Calculated properties

| Compound | Case | Method | Remark | Result |
|---|---|---|---|---|
| missing O atom near the interface of amorphous HfO2 with amorphous InGaZn4O7 | 5.4 Å into the amorphous HfO2 from interface 1, total charge +2, reaction: H in the O vacancy + H on a nearby anion → the vacancy + H2 | HSE06 | one path at one site in one model; not checked against measurements | activation energy of the forward reaction 1.26 eV; reverse barrier 0.33 eV; E_FS − E_IS 0.92 eV |
| Si dangling bond back-bonded to one Ge, one O and one Si near the interface of HfO2/SiO2 on Si0.75Ge0.25(001) pseudomorphically strained to Si | 0.6 Å into the Si0.75Ge0.25 from interface 1, the upper (001) face of Si0.75Ge0.25 against SiO2, total charge 0, reaction: Si-H + HF → Si-F + H2 | HISS | one path at one site in one model; more than one step, with one saddle converged; not checked against measurements | activation energy of the forward reaction 0.85 eV; reverse barrier 2.44 eV |
| dangling bond on an N atom bonded to three Ga, near Si3N4/polar-GaN interfaces | 0.9 Å into the GaN from interface 2, the N face, (000-1), of GaN against Si3N4, total charge 0, reaction: N-H + H′2 → N-H′ + HH′ | HISS | one path at one site in one model; more than one step, with one saddle converged; not checked against measurements | activation energy of the forward reaction 2.31 eV; reverse barrier 1.64 eV |
| SiO2 on a Si(001) substrate (model #2) | Si dangling bond (backed by three Si, a centre of the Pb family) near the interface, 1.2 Å into the Si from interface 2, total charge 0, reaction: Si• + H2 → Si-H + H | LC-ωPBE | one path at one site in one model; the released atom ends up bonded, not free; the same calculation in HSE06 missed its lab check | activation energy of the forward reaction 0.77 eV; reverse barrier 0.87 eV; E_FS − E_IS -0.10 eV |
| SiO2 on Si0.75Ge0.25(001) pseudomorphic to Si | Si dangling bond (backed by two Si and one Ge, a model of the Pb1 centre) near the interface, 1.0 Å into the Si0.75Ge0.25 from interface 1, total charge +1, reaction: Si-H + H in a bond of the channel → bare Si + H2 | r²SCAN | one path at one site in one model; an end point may not be fully relaxed; the reactants have a lower arrangement; the same calculation in HSE06 missed its lab check | activation energy of the forward reaction 0.69 eV; E_FS − E_IS 0.16 eV |
| O vacancy near the interface of SiO2 on polar 4H-SiC surfaces | 3.1 Å into the amorphous SiO2 from interface 1, the Si face, (0001), of 4H-SiC against SiO2, total charge 0, reaction: Si-Si + H2 → Si-H + H-Si | r²SCAN | one path at one site in one model; not checked against measurements | activation energy of the forward reaction 1.64 eV; reverse barrier 2.49 eV; E_FS − E_IS -0.85 eV |
| regular O atom near the a-Al2O3/a-InGa3Zn2O8 interface | 2.8 Å into the amorphous InGa3Zn2O8 from interface 2, total charge +1, reaction: O-H → H on another O, sought towards the channel's middle | r²SCAN | one path at one site in one model; not checked against measurements | activation energy of the forward reaction 0.37 eV |
| regular O atom near the a-HfO2/a-InGa3Zn2O8 interface | 5.8 Å into the amorphous HfO2 from interface 1, total charge +1, reaction: O-H → H on another O, sought towards the channel's middle | HISS | one path at one site in one model; an end point may not be fully relaxed; the reactants have a lower arrangement; not checked against measurements | activation energy of the forward reaction 0.35 eV; E_FS − E_IS 0.01 eV |
| normal As-As bond close to the interface between Al2O3 and the As-terminated In0.5Ga0.5As(001) surface | 1.2 Å into the In0.5Ga0.5As from interface 1, the upper As-terminated (001) face of In0.5Ga0.5As against Al2O3, total charge 0, reaction: among the atoms of As-As + H2, a step that breaks As-As and H-H and forms As-H and As-H | r2SCAN+rVV10 | one path at one site in one model; a more direct path may be much lower; not checked against measurements | activation energy of the forward reaction 0.98 eV; reverse barrier 0.64 eV |
| O vacancy near the interface of HfO2/SiO2 on the Si(110) substrate | 0.3 Å into the amorphous SiO2 from interface 1, the upper (110) face of Si against SiO2, total charge 0, reaction: Si-Si + H2 → Si-H + H-Si | HISS | one path at one site in one model; not checked against measurements | activation energy of the forward reaction 1.15 eV; reverse barrier 2.60 eV; E_FS − E_IS -1.45 eV |
| an S vacancy near the interface of h-BN on monolayer MoS2 | 1.5 Å into the monolayer MoS2 from interface 1, total charge 0, reaction: the S vacancy + H2 → 2 H on its cations | r2SCAN+rVV10 | one path at one site in one model; may include a change elsewhere in the stack; a lower spin state wasn't relaxed; not checked against measurements | activation energy of the forward reaction 0.38 eV; reverse barrier 0.96 eV |
| regular Si-Si bonding site near the interface of Si(001) with Si4O5N2 | 0.1 Å into the amorphous Si4O5N2 from interface 2, total charge +1, reaction: Si-H-Si → Si-Si + H on a nearby anion | r²SCAN | one path at one site in one model; an end point may not be fully relaxed; more than one step, with one saddle converged; the path dips below its start; not checked against measurements | activation energy of the forward reaction 1.01 eV |
| missing O atom near the interface of amorphous HfO2 with amorphous SiO2 | 0.8 Å into the amorphous SiO2 from interface 1, total charge +2, reaction: H in the O vacancy + H on a nearby anion → the vacancy + H2 | HSE06 | one path at one site in one model; an end point may not be fully relaxed; may include a change elsewhere in the stack; more than one step, with one saddle converged; the path dips below its start; the reactants have a lower arrangement; not checked against measurements | activation energy of the forward reaction 0.36 eV |
| singly coordinated O bonded to one Hf near the a-HfO2/monolayer WS2 interface | 1.4 Å into the amorphous HfO2 from interface 1, total charge 0, reaction: O-H + H′2 → O-H′ + HH′ | r2SCAN+rVV10 | one path at one site in one model; more than one step, with one saddle converged; not checked against measurements | activation energy of the forward reaction 1.59 eV; reverse barrier 1.53 eV |
| dangling bond on a Ga atom back-bonded to two As and one O, near the interface between Al2O3 and GaAs(001) terminated by Ga | 0.5 Å into the GaAs from interface 2, the lower cation-terminated (001) face of GaAs against Al2O3, total charge 0, reaction: Ga-H → bare Ga + H on a nearby anion | r²SCAN | one path at one site in one model; not checked against measurements | activation energy of the forward reaction 1.51 eV; reverse barrier 0.16 eV; E_FS − E_IS 1.35 eV |
| an O vacancy near the interface of amorphous HfO2 on amorphous InGaZnO4 | 2.6 Å into the amorphous InGaZnO4 from interface 2, total charge 0, reaction: the O vacancy + H2 → 2 H on its cations | r²SCAN | one path at one site in one model; not checked against measurements | activation energy of the forward reaction 0.51 eV; reverse barrier 1.07 eV; E_FS − E_IS -0.57 eV |
| a regular O atom near the interface of amorphous Al2O3 on amorphous In3GaZn2O8 | 4.2 Å into the amorphous In3GaZn2O8 from interface 2, total charge +1, reaction: O-H → H on another O, sought towards the channel's middle | r²SCAN | one path at one site in one model; not checked against measurements | activation energy of the forward reaction 0.21 eV |
| dangling bond on an Al atom bonded to three N, near Si3N4/polar-Al0.25Ga0.75N interfaces | 0.7 Å into the Al0.25Ga0.75N from interface 1, the metal face, (0001), of Al0.25Ga0.75N against Si3N4, total charge 0, reaction: Al-H + H′2 → Al-H′ + HH′ | HISS | one path at one site in one model; more than one step, with one saddle converged; not checked against measurements | activation energy of the forward reaction 0.93 eV; reverse barrier 0.93 eV |
| a Ge dangling bond (backed by three O) near the interface of GeO2 on Ge(001) | 3.7 Å into the amorphous GeO2 from interface 2, total charge 0, reaction: Ge-H + H2O → Ge-OH + H2 | r2SCAN+rVV10 | one path at one site in one model; not checked against measurements | activation energy of the forward reaction 2.17 eV |
| an N dangling bond (backed by three Ga) near the interface of SiO2 on the polar faces of Al0.25Ga0.75N | 0.9 Å into the Al0.25Ga0.75N from interface 2, the N face, (000-1), of Al0.25Ga0.75N against SiO2, total charge 0, reaction: N• + H2 → N-H + H | HISS | one path at one site in one model; a route with other bond changes is lower; a higher saddle may be missing; not checked against measurements | activation energy of the forward reaction 1.06 eV; reverse barrier 1.50 eV |
| near-interfacial regular Zn-O bond in model 2 of the amorphous SiO2/InGaZnO4 stack, both layers being amorphous | 0.1 Å into the amorphous SiO2 from interface 1, total charge 0, reaction: Zn-O + H2O → Zn-OH + H-O | r²SCAN | one path at one site in one model; the start is hardly a minimum; not checked against measurements | activation energy of the forward reaction 0.03 eV; E_FS − E_IS -0.63 eV |
| missing O atom near the interface of amorphous Al2O3 with amorphous InGaZnO4 | 6.6 Å into the amorphous InGaZnO4 from interface 2, total charge +2, reaction: H in the O vacancy + H on a nearby anion → the vacancy + H2 | r²SCAN | one path at one site in one model; the reactants have a lower arrangement; not checked against measurements | activation energy of the forward reaction 0.18 eV; E_FS − E_IS -0.33 eV |
| regular O atom near the interface of amorphous Al2O3 on β-Ga2O3(-201) | 3.1 Å into the amorphous Al2O3 from interface 1, total charge +1, reaction: O-H → H on another O, sought towards the channel's middle | r²SCAN | one path at one site in one model; not checked against measurements | activation energy of the forward reaction 0.21 eV; reverse barrier 0.30 eV; E_FS − E_IS -0.09 eV |
| O vacancy near the interface of SiO2 on polar GaN surfaces | 6.1 Å into the amorphous SiO2 from interface 1, the Ga face, (0001), of GaN against SiO2, total charge 0, reaction: Si-Si + H2O → Si-OH + H-Si | HSE06 | one path at one site in one model; may include a change elsewhere in the stack; not checked against measurements | activation energy of the forward reaction 0.86 eV; reverse barrier 3.53 eV; E_FS − E_IS -2.66 eV |